Computed values

Li4BaSrCaSi2N6 in P1 by r²SCAN -> net magnetization 0.00 Bohr magnetons per atom
intermetallic SrCaNi in No. 63 by r²SCAN (remark: the magnetic order is undecided) -> net magnetization 0.00 Bohr magnetons per atom
Bi₂Te₃O₁₂ in No. 164 by r²SCAN -> net magnetization 0.00 Bohr magnetons per atom
FeSi₁₆H₁₂ in No. 2 by r²SCAN -> net magnetization 0.00 Bohr magnetons per atom
magnesium osmium silicide (Mg₂OsSi) in No. 194 by r²SCAN -> net magnetization 0.00 Bohr magnetons per atom
PtGeSe in No. 198 by r²SCAN -> net magnetization 0.00 Bohr magnetons per atom
HfTiO4 in I41/amd by r²SCAN -> net magnetization 0.00 Bohr magnetons per atom
LiTaO2 in P63/mmc by r²SCAN -> net magnetization 0.00 Bohr magnetons per atom
intermetallic Co₃IrPd₂ in No. 38 by r²SCAN -> net magnetization 1.29 Bohr magnetons per atom
TiSn₃Ge₄O₁₂ in No. 148 by r²SCAN -> net magnetization 0.00 Bohr magnetons per atom
Ba₇GdAlZrTi₆O₂₄ in No. 160 by r²SCAN (remark: the magnetic order is undecided) -> net magnetization 0.17 Bohr magnetons per atom
cadmium iridium selenide (CdIr₂Se₄) in No. 227 by r²SCAN -> net magnetization 0.00 Bohr magnetons per atom